orthorhombic ZrIr intermetallic in Cmcm, (131) surface
functional: BEEF-vdW, on RPBE's structures
adsorption energy of O by BEEF-vdW: -2.05 eV

rhombohedral hafnium tantalum carbide (HfTaC2) in R-3m, (10-14) surface
functional: BEEF-vdW, on RPBE's structures
adsorption energy of O by BEEF-vdW: -0.01 eV

rhombohedral scandium tantalum nitride (ScTaN2) in R-3m, (10-14) surface, slab: large
functional: BEEF-vdW, on RPBE's structures
adsorption energy of O by BEEF-vdW: -1.50 eV

Co10AlB3 in Fm-3m, (111) surface
functional: BEEF-vdW, on RPBE's structures
adsorption energy of O by BEEF-vdW: -0.52 eV

rhombohedral manganese cobalt silicide (Mn3CoSi4) in R3, (10-11) surface
functional: BEEF-vdW, on RPBE's structures
adsorption energy of O by BEEF-vdW: -0.66 eV
adsorption energy of N by BEEF-vdW: -0.10 eV
adsorption energy of N less that of O by BEEF-vdW: 0.56 eV

Y5Ge6 in Cmmm, (010) surface
functional: BEEF-vdW, on RPBE's structures
adsorption energy of O by BEEF-vdW: -1.71 eV

orthorhombic scandium molybdenum boride (ScMoB2) in Amm2, (001) surface
functional: BEEF-vdW, on RPBE's structures
adsorption energy of O by BEEF-vdW: -2.69 eV

(110)-oriented anti-rutile Ti2N surface
functional: BEEF-vdW, on RPBE's structures
adsorption energy of O by BEEF-vdW: -3.24 eV